Simulation summary

At the transition-state theory on r²SCAN+rVV10 (no better than guessing on published processes) level, the initial uptake of W(CO)6 after the inhibitor (dimethylamino)trimethylsilane (100 Pa; a full layer wherever it stays) on clean TiN(100) vs. a-SiO2 with 4.1 OH/nm² (precursor at 10 Pa) (remark: this method missed its lab check on sticking probabilities; first steps on ideal surfaces, not a film's selectivity; one patch of a glass that a learned potential made; the slab has a lower form; this approach missed its lab check on selectivity; uptake on SiO2 is rough) shows a log10 of the uptake rate ratio, TiN(100) versus SiO2, 150 °C of 25.2.